DFT results

* Ca₂Mn₂VO₈ (C2): HSE06 volume per atom 11.6 A^3/atom